Task: estimate the scalar-relativistic ωB97M-V result for an isolated pair of neutral N and W atoms (lowest electronic state found, head-on collision, by centre-of-mass energy) (remark: not checked against measurements; lacks spin-orbit coupling, which matters here).
Answer: apsis of the collision at 1 eV 1.299 Å, apsis of the collision at 3 eV 1.265 Å, apsis of the collision at 10 eV 1.180 Å, apsis of the collision at 30 eV 1.043 Å and apsis of the collision at 100 eV 0.850 Å